First-principles data

| compound | symmetry | system | theory | result |
|---|---|---|---|---|
| In3GaSe4 | P3m1 | - | DFT-LDA | calculated HOMO-LUMO gap 0.194 eV |
| monoclinic Al$_4$Co$_2$CuNiRu$_4$ | #12 | - | DFT-LDA | calculated energy band gap 0.00 eV |
| Ir | - | neutral native Ir interstitial (Ir$_{i}$), relative to the pure elements, supercell of 27 atoms | MEAM (force field) | E$_f$ 18.35 eV |
| Mo | - | (111) face, 8.1 Å thick film | BLYP | near-Fermi-level density of states (DOS, window half-width ≈ 0.2 eV) 0.761 states/eV per atom |